Computed values

InS3Si (No. 12) | DFT (LDA) | highest Γ-point phonon frequency of the simulation cell 583.2 cm⁻¹